compound; space group; system; theory; remark; result; measured
hexagonal PdNi; P6̄m2, #187; (112̄0) slab, 9.3 Å thick layer; MACE-MPA-0 (machine-learned potential); -; E_surf 1.6 J/m2; -
cubic NiTi₂; Fm3̄m, #225; (111) slab, 10.0 Å thick layer; PBEsol; -; density of states within about 0.2 eV of the Fermi energy 1.747 states/eV per atom; -
NaCl-type lithium hydride; -; (001) slab, 22.1 Å thick layer; PBE; -; E_vac − E_VBM 4.1 eV; -
RbKBrI; P4/mmm; Ba substituting for Rb, 25% Ba; PBE; -; "lattice parameter a 5.054 Å; c lattice constant 7.276 Å; ⟨d⟩ from the doped site to its 6 NNs 3.376 Å; relative change in volume per atom 3.678 %"; -
NiAs-type CrSb; P63/mmc; -; AM05; -; "density of states within about 0.2 eV of the Fermi energy 0.579 states/eV per atom; Fermi-surface average of v_F 4.575 10⁵ m/s; spin polarization P close to the Fermi level 28.51 %; highest spin moment of any atom 2.779 Bohr magnetons"; ordered moment 2.84 μB (for Cr, 290 K)
orthorhombic ordered Zr₀.₅Ti₀.₅Si; Pmn2₁, #31; -; PBE; -; "lattice parameter a 3.727 Å; length of lattice vector b 6.773 Å; c lattice constant 5.183 Å"; -
monoclinic Al₇P₃Sb₄; C2, #5; -; vdW-DF-cx; doubtful; effective mass of electrons 0.33 m0; -
monoclinic ordered Al₀.₅Ga₀.₅Cl₃; C2, #5; -; r2SCAN+rVV10; -; hole effective mass (harmonic mean over directions) 1.677 m0; -
β-silicon nitride; -; (0001) slab, 5.8 Å thick layer; PBE+D3(BJ); doubtful: it includes the strain energy of another functional's geometry; E_surf 2.9 J/m2; Si3N4 (phase not stated): mean surface energy 1.8 J/m² (clean powder surface)
cubic niobium monoxide (NbO); Pm3̄m, #221; (110) slab, 16.8 Å thick layer; PBEsol; -; vacuum work function 3.4 eV; -
trigonal ThRhAl; P31m, #157; Pt-on-Rh substitution (Pt_Rh) (next to 6 Al and 3 Th), site fraction 1/9; r²SCAN; -; "lattice parameter a 7.187 Å; c lattice constant 4.145 Å; ⟨d⟩ from the doped site to its 9 NNs 2.788 Å; relative change in volume per atom 0.381 %"; -
gallium nitride (GaN); -; Al-on-Ga substitution (Al_Ga), site fraction 1/18; LAK; doubtful: it includes the strain energy of another functional's geometry; substitution energy -1.8 eV; -